Calculated properties

Calculations on NiO (space group Fm-3m) with a learned potential, quasi-harmonic to first order, on a structure that the potential relaxed and DFT didn't yield an α_L (directional avg., 300 K, ML potential) of 9.4 10⁻⁶/K, a linear thermal expansivity α averaged over 300–1000 K with a machine-learned force field of 11.1 10⁻⁶/K, an average Grüneisen parameter at 300 K from a machine-learning potential of 1.61, a thermal pressure coefficient at 300 K from a machine-learning potential of 5.94 MPa/K, an axial thermal expansivity along a at T = 300 K using a machine-learned force field of 9.4 10⁻⁶/K and a coefficient of thermal expansion in the b direction at 300 K calculated with a machine learning interatomic potential of 9.4 10⁻⁶/K. Experimentally, it has a linear thermal expansion coefficient of 14 10⁻⁶/K. Experimentally, NiO (trigonal, R-3m) has a Grüneisen parameter of 1.391 (single crystal, 296 K, ultrasonic pulse).
With a learned potential, quasi-harmonic to first order, on a structure that the potential relaxed and DFT didn't, we obtain for CoZr4N2 (space group Cmcm) an α_L (directional avg., 300 K, ML potential) of 6.4 10⁻⁶/K, a linear thermal expansivity α averaged over 300–1000 K with a machine-learned force field of 7.2 10⁻⁶/K, an average Grüneisen parameter at 300 K from a machine-learning potential of 1.51, a thermal pressure coefficient at 300 K from a machine-learning potential of 3.62 MPa/K, an axial thermal expansivity along a at T = 300 K using a machine-learned force field of 7.3 10⁻⁶/K and a coefficient of thermal expansion in the b direction at 300 K calculated with a machine learning interatomic potential of 6.5 10⁻⁶/K.
Calculations on W2ZnLa2Ba2O12 (space group R-3) with a learned potential, quasi-harmonic to first order, on a structure that the potential relaxed and DFT didn't yield an α_L (directional avg., 300 K, ML potential) of 10.8 10⁻⁶/K, an average Grüneisen parameter at 300 K from a machine-learning potential of 1.52, a thermal pressure coefficient at 300 K from a machine-learning potential of 3.77 MPa/K, an axial thermal expansivity along a at T = 300 K using a machine-learned force field of 6.0 10⁻⁶/K, a coefficient of thermal expansion in the b direction at 300 K calculated with a machine learning interatomic potential of 6.0 10⁻⁶/K and a coefficient of linear thermal expansion parallel to c at 300 K (machine learning force field) of 20.4 10⁻⁶/K.
With a learned potential, quasi-harmonic to first order, on a structure that the potential relaxed and DFT didn't, we obtain for yttrium monophosphide (YP) (space group Fm-3m) an α_L (directional avg., 300 K, ML potential) of 8.4 10⁻⁶/K, a linear thermal expansivity α averaged over 300–1000 K with a machine-learned force field of 9.0 10⁻⁶/K, an average Grüneisen parameter at 300 K from a machine-learning potential of 1.40, a thermal pressure coefficient at 300 K from a machine-learning potential of 2.35 MPa/K, an axial thermal expansivity along a at T = 300 K using a machine-learned force field of 8.4 10⁻⁶/K and a coefficient of thermal expansion in the b direction at 300 K calculated with a machine learning interatomic potential of 8.4 10⁻⁶/K.